DFT results

r2SCAN-L predicts that Hf4Ti2PdSb in Pm has a formation energy per atom of -0.3 eV/atom.
MS-B86bl gives a 2D sheet of LuScS2Br2 in No. 25 (1 layer) (remark: doubtful: it includes the strain energy of another functional's geometry) a formation energy per atom of -1.9 eV/atom.